DFT results

Calculations on HfZr₂N₃ (P6̄m2) (+1% biaxial strain in the (0001) plane) with PBEsol yield a mean atomic volume of 11.8 Å³/atom.